First-principles data

monoclinic Ni6Fe2W in C2/m, no. 12
functional: DFT (r2SCAN)
electric field gradient (EFG) V_zz at tungsten nuclei: 2.00 ×10²¹ V/m²
W quadrupolar asymmetry parameter η_Q: 0.59
electric field gradient (EFG) V_zz at iron nuclei: -1.77 ×10²¹ V/m²
Fe quadrupolar asymmetry parameter η_Q: 0.73

monoclinic BiAgCaS3 in P2_1/m, no. 11
functional: DFT (r2SCAN)
Bader partial charge averaged over Ag sites: 0.26 e
Bader partial charge averaged over Ca sites: 1.55 e
Bader partial charge averaged over Bi sites: 1.37 e
Bader partial charge averaged over S sites: -1.06 e

tetragonal ZnMg6CaO8 in P4/mmm, no. 123
functional: r2SCAN + SOC
VB spin splitting: 0.00 meV
VB spin-splitting coefficient α: 0.00 eV Å
conduction band spin-splitting energy: 0.00 meV
spin-splitting coefficient α for conduction electrons: 0.00 eV Å

orthorhombic Pt14PdGe in Cmmm, no. 65
functional: DFT (r2SCAN)
CIELAB lightness L*: 88
colour parameter a*: 1
CIELAB b*: 5
CIE 1976 a,b chroma: 5

MgTiCuIn in P4mm
functional: DFT (r2SCAN)
absorption cross section per particle volume (C_abs/V) for a small sphere immersed in water, 400 to 700 nm: 10 μm²/μm³
absorption cross section per particle volume (C_abs/V) for a small sphere immersed in water, 700 to 1350 nm: 5.2 μm²/μm³

hexagonal Mn3ZrB2 in P6/mmm, no. 191
functional: DFT (r2SCAN)
interband contribution to ε_2 at 0.5 eV: 51
interband contribution to ε_2 at 0.75 eV: 45
interband contribution to ε_2 at 1 eV: 30
interband contribution to ε_2 at 1.25 eV: 20
interband contribution to ε_2 at 1.5 eV: 21
interband contribution to ε_2 at 2 eV: 20

MnScZr2S6 in R3
functional: DFT (r2SCAN)
net magnetization: 0.22 T
spin polarization P at the Fermi energy: -96 %

tetragonal PdMgCa2Ba in P4/mmm, no. 123
functional: DFT (r2SCAN)
bandwidth of hyperbolic dispersion: 0.00 eV
interband ε_2 averaged over 800–2500 nm: 24

LaPdPtSi2 in P4/nmm
functional: DFT (r2SCAN)
bulk modulus K: 143 GPa

La2Ni3PtGa4 in P-4m2
functional: DFT (r2SCAN)
g(E_F): 0.67 per eV per atom

tetragonal Os2ErSi2 in I4/mmm, no. 139
functional: DFT (r2SCAN)
Er 5d projected DOS at the Fermi level (states/eV per Er atom): 0.57
Os 5d projected DOS at the Fermi level (states/eV per Os atom): 0.70
Si 3p projected DOS at the Fermi level (states/eV per Si atom): 0.14

tetragonal CoMgScY in P4mm, no. 99
functional: DFT (r2SCAN)
interband contribution to ε_2 at 0.5 eV: 49
interband contribution to ε_2 at 0.75 eV: 49
interband contribution to ε_2 at 1 eV: 31
interband contribution to ε_2 at 1.25 eV: 20
interband contribution to ε_2 at 1.5 eV: 18
interband contribution to ε_2 at 2 eV: 16

tetragonal AgPt2Mg2Sc5 in P4/mbm, no. 127
functional: DFT (r2SCAN)
bare plasma frequency ω_pl: 2.69 eV
root mean square (RMS) electron velocity on the Fermi surface: 3.19 ×10⁵ m/s
product of resistivity and mean free path: 24.1 ×10⁻¹⁶ Ω m²
ħω_p,min: 1.93 eV
max. plasma freq.: 3.77 eV
ρλ product along the best axis: 14.9 ×10⁻¹⁶ Ω m²

Sc2CoNi3 in P63/mmc
functional: DFT (r2SCAN)
average Bader volume of Sc: 10.7 Å3
average Bader volume of Co: 14.8 Å3
average Bader volume of Ni: 15.1 Å3

tetragonal Co2Sc5Te in I4/mcm, no. 140
functional: DFT (r2SCAN)
on-site magnetic moment m_Co: 0.77 Bohr magnetons

triclinic C12H16Br4CuN2 in P-1, no. 2
functional: r2SCAN+rVV10
magnetization M: 0.00 μB/atom

PdAu2Zn8 in Imm2
functional: DFT (r2SCAN)
interband contribution to ε_2 at 3 eV: 11
interband contribution to ε_2 at 5 eV: 3.8

monoclinic Sn4Zn2Sr3 in C2/m, no. 12
functional: DFT (r2SCAN)
formation energy from the elements: -0.58 eV atom⁻¹

tetragonal Ru2SrB2 in I4/mmm, no. 139
functional: DFT (r2SCAN)
Sr 4d projected DOS at the Fermi level (states/eV per Sr atom): 0.29
Ru 4d projected DOS at the Fermi level (states/eV per Ru atom): 0.69
B 2p projected DOS at the Fermi level (states/eV per B atom): 0.11

BaTi3Bi4 in Fmmm
functional: r2SCAN+rVV10
Bader partial charge averaged over Ba sites: 1.20 e
Bader partial charge averaged over Ti sites: 0.97 e
Bader partial charge averaged over Bi sites: -1.03 e

monoclinic C16H12Cu2HgI4N2S in C2/c, no. 15
functional: r2SCAN+rVV10
I 5p PDOS per atom integrated over occupied states: 5.5
occupied I 5p band center relative to the valence band maximum: -1.95 eV

FeV3O8 in C2
functional: r2SCAN+U shifted to the HSE06 gap
calculated absorption edge offset above E_g: 0.46 eV
lowest photon energy with direct absorption coefficient α_dir ≥ 10 μm⁻¹: 1.72 eV
optical absorption coefficient for vertical transitions at a wavelength of 589 nm: 23 per μm
photovoltaic efficiency limit of a 0.5 μm film from direct optical transitions: 19.3 %

tetragonal Co2Ag2F7 in I4_1/amd, no. 141
functional: hybrid DFT (HSE06)
magnitude of the largest Co magnetic moment within atomic spheres: 2.90 Bohr magnetons
magnitude of the largest F magnetic moment within atomic spheres: 0.12 Bohr magnetons

ZrOs2 in P63/mmc
functional: DFT (r2SCAN)
electric field gradient (EFG) V_zz at zirconium nuclei: 0.11 ×10²¹ V/m²
Zr quadrupolar asymmetry parameter η_Q: 0.00
absolute value of the nuclear quadrupole coupling constant of zirconium: 0.448 MHz
highest Zr NQR frequency: 0.134 MHz